Calculations on NbPS₂SbTa in Pm (SL with (m, n) = (2, 2)) with revPBE yield a calculated band gap of 0.00 eV.

With PBE+D3(BJ), we obtain for a sheet of BiSbSe2Te (two layers, turned 180°, Se over Te) a calculated band gap of 0.64 eV.

Calculations on ZrTiSi2 in Pmn21 with DFT-r2SCAN yield a calculated band gap of 0.00 eV.

Calculations on S₈Sn₂WZr in C2/m with HSE03 yield a calculated band gap of 0.00 eV.

With HSE06@PBE, we obtain for a two-dimensional structure of Br₂Pb (double layer, interlayer rotation 180°, Br at the Pb top site) a calculated band gap of 3.53 eV.

With SCAN, we obtain for ordered In₀.₇₅Ga₀.₂₅Te₀.₅S₀.₅ in P3m1 a calculated band gap of 0.76 eV.

Calculations on a sheet of In2SeS (two layers, parallel, Se over S) with DFT-HSE06 yield a calculated band gap of 2.17 eV.

Calculations on InGaSb2 in C222 with AM05 yield a calculated band gap of 0.00 eV. Experimentally, Ga0.5In0.5Sb (alloy, F-43m) has a band gap of 0.34 eV.

With GW (G0W0 from PBE), we obtain for AlInO₃ in R3c a calculated band gap of 3.83 eV.

With r2SCAN0, we obtain for AsGa₆P₅ in Cm a calculated band gap of 3.07 eV.

With RPBE+SOC, we obtain for BAlSb2 in P3m1 a calculated band gap of 0.00 eV.

With PBE0@PBE, we obtain for AgO₃Ta in R3̄c a calculated band gap of 4.56 eV.

Calculations on a two-dimensional structure of ordered In₀.₅Ga₀.₅S₀.₅Se₀.₅ (double layer, interlayer rotation 180°, S at the Se top site) with HSE06@PBE yield a calculated band gap of 2.10 eV.

With DFT-r2SCAN, we obtain for tetragonal BaO₂ a calculated band gap of 2.69 eV.

With revPBE, we obtain for cubic BaO₃Ti in Pm3̄m a calculated band gap of 1.77 eV. Measurements on it find a band gap of 3.41 eV (thermal gap from high-temperature equilibrium conductivity (above 600 C), conductivity minimum vs PO2).

Calculations on ordered MgS₀.₅Te₀.₂₅Se₀.₂₅ in R3m (SL with (m, n) = (1, 1)) with MS2 yield a calculated band gap of 1.91 eV.